Within transition-state theory on r²SCAN+rVV10, an inhibitor layer of aniline (bound by aniline → aniline*) on clean (111) facet of Pt (1.67 nm² cell, 0.6 molecules per nm²) (remark: this method missed its lab check on layers' densities and losses) is found to have a decadic logarithm of the molecular desorption rate constant in s⁻¹ at 150 °C of -14.2, a decadic logarithm of the molecular desorption rate constant in s⁻¹ at 250 °C of -7.7, a decadic logarithm of the molecular desorption rate constant in s⁻¹ at 350 °C of -3.3 and a decadic logarithm of the molecular desorption rate constant in s⁻¹ at 450 °C of -0.2.
an isolated Si⁰–Sb⁰ atom pair (lowest electronic state found, classical scattering by the repulsive part of the potential, Sb striking Si at rest, by laboratory energy) was studied in scalar-relativistic r²SCAN (remark: not checked against measurements), where its elastic stopping cross section at 534 eV equals 652 eV Å², its elastic stopping cross section at 1601 eV equals 1170 eV Å² and its elastic stopping cross section at 5335 eV equals 2020 eV Å².
Within PBE0-D3(BJ)/SMD//B3LYP-D4, the aqueous reaction H2O + SiH(OH)(GeH3)(SiH3) → Si(OH)2(GeH3)(SiH3) + H2 (undissociated molecules at 1 mol/L in pure water, no explicit solvent) (remark: checked against only a few measurements) is found to have a Gibbs free energy of reaction at 25 °C of -66.7 kJ mol⁻¹.
Within LAK ΔSCF on r²SCAN geometries, a Zn atom (neighbours O at 1.91, 1.96 and 2.01 Å; H at 1.71 Å; nearest metal Zn at 2.89 Å; 1.71 Å from the defect) at interstitial H (charge -1; as H on metal; nearest metals Zn at 1.7 Å, In at 1.8 Å, In at 2.7 Å, Zn at 3.3 Å and In at 3.4 Å) in amorphous indium gallium zinc oxide with an atomic ratio of In:Ga:Zn = 1:3:6 (remark: not checked against measurements; a learned potential made the glass; usually not the lowest form at this charge; without the cell's charged background, about 0.2 eV higher per unit of positive charge) is found to have a zinc 2p core-level binding energy minus its mean value in the film without defects of -0.10 eV.